* reaction ZrBr4* + Si* → ZrBr3* + SiBr* on Si-terminated ZrSi2(021) (axes c < a < b): rev-vdW-DF2 (remark: the saddle has no imaginary mode on a rigid slab) stretched Zr-Br bond length in the TS geometry (bond breaking) 3.19 angstrom, Br-Si bond length in the transition state (forming bond) 3.28 angstrom, net QTAIM charge on the adsorbate in the transition state -0.50 e, change in forward activation energy on including zero-point energy -0.01 eV